Computed values

Formula  Space group  Method  Result
Na3NdTb2Se6  C2/m  r2SCAN+rVV10  dNN(Tb–Se) 2.88 Å; dNN(Nd–Se) 2.94 Å; dNN(Na–Se) 2.97 Å
Sr2SnSb2  P4/mbm  r2SCAN+rVV10  shortest Sb–Sb distance 2.99 Å; dNN(Sn–Sb) 3.26 Å; dNN(Sr–Sb) 3.30 Å
FeCuBaF7  Cc, #9  r2SCAN+U  dNN(Cu–F) 1.85 Å; dNN(Fe–F) 1.88 Å; dNN(Ba–F) 2.68 Å
TaAgCa2O6  P2_1/m, #11  DFT (r2SCAN)  dNN(Ta–O) 1.94 Å; dNN(Ag–O) 2.01 Å; dNN(Ca–O) 2.29 Å
LiTlPaS3  Cmcm  DFT (r2SCAN)  dNN(Li–S) 2.39 Å; dNN(Pa–S) 2.74 Å; dNN(Tl–S) 3.21 Å
LaBa4S5  I4/m, #87  r2SCAN+rVV10  dNN(La–S) 2.95 Å; dNN(Ba–S) 3.13 Å
TiNa2GeS5  Cmc2_1, #36  DFT (r2SCAN)  dNN(Ge–S) 2.13 Å; dNN(Ti–S) 2.18 Å; dNN(Na–S) 2.83 Å
In3Au2IrZr2Hf  Amm2, #38  DFT (r2SCAN)  dNN(Au–In) 2.71 Å; dNN(Ir–In) 2.73 Å; dNN(Hf–Ir) 2.79 Å; dNN(Zr–Ir) 2.86 Å